DFT results

## In2Sb2PAs3 (Pmm2), +2.25% [010]/[001] shear strain
GGA-PBEsol results
remark: doubtful
density of states within about 0.2 eV of the Fermi level: 0.273 states/eV per atom

## La6ZnSnC2 (P4/mmm), constrained to the La6ZnGeC2 lattice
PBE+D3 results
density of states within about 0.2 eV of the Fermi level: 0.860 states/eV per atom

## LaB6 (Pm-3m), constrained to the EuB6 lattice
revPBE+U results
density of states within about 0.2 eV of the Fermi level: 0.141 states/eV per atom

## Cu3Ag3Sn2 (P4mm)
GGA-PBE results
remark: doubtful
density of states within about 0.2 eV of the Fermi level: 0.336 states/eV per atom